First-principles data

When a parallel bilayer of MoSe2 sliding from AbA BcB to AbA CaC stacking (at +4% biaxial strain, sites lettered from the bottom, anions in capitals) is calculated with rev-vdW-DF2 (remark: the same calculation in r2SCAN+rVV10 missed its lab check; sensitive to the choice of valence shells), the Frenkel–Kontorova width of a shear-type domain wall is 3.14 nm.
When a bilayer of α-In2Se3 (fourfold side up) on α-In2Se3 (fourfold side down) sliding from AbBcA BaCcB to AbBcA CbAaC stacking (at -2% biaxial strain, sites lettered from the bottom, anions in capitals) is calculated with r²SCAN+rVV10 (remark: this method missed its lab check; a layer's own planes slip at some shifts, so it may keep its form only by symmetry), the Frenkel–Kontorova width of a shear-type domain wall is 3.74 nm.
When a parallel bilayer of InSe sliding from AbbA BccB to AbbA CaaC stacking (sites lettered from the bottom, anions in capitals) is calculated with rev-vdW-DF2 (remark: the same calculation in r2SCAN+rVV10 missed its lab check; sensitive to the choice of valence shells), the Frenkel–Kontorova width of a shear-type domain wall is 3.38 nm.
When a stack of two identically oriented MoS2 monolayers gliding from the AbA BcB to the AbA CaC arrangement (vertical pressure Pz = 0.5 GPa, site labels in bottom-up order, uppercase anions) is calculated with optB86b-vdW (remark: the same calculation in r2SCAN+rVV10 missed its lab check; sensitive to the choice of valence shells), the Frenkel–Kontorova width of a shear-type domain wall is 3.59 nm.